Simulation summary

Formula & Symmetry & System & Theory & Remark & Result \\
\hline
(001)-oriented MgGaAs surface & C2, no. 5 & 7.5 Å thick film & WC & doubtful & work function 3.11 eV \\
ZrPd2Au & I4/mmm, no. 139 & Cu replacing Pd, sublattice concentration 1/16 & DFT-HSE06 & - & electronic density of states near the Fermi level (within about 0.4 eV) 0.275 states/eV per atom \\
TaNbMo4P6 & P-6m2, no. 187 & As replacing P (next to 3 Mo and 3 Ta), sublattice concentration 1/18 & rev-vdW-DF2 & - & electronic density of states near the Fermi level (within about 0.4 eV) 0.449 states/eV per atom \\
Sr2Au4InSn3 & P-4m2 & Al substituting for In, 1 in 4 & r2SCAN+SOC & - & electronic density of states near the Fermi level (within about 0.4 eV) 0.374 states/eV per atom \\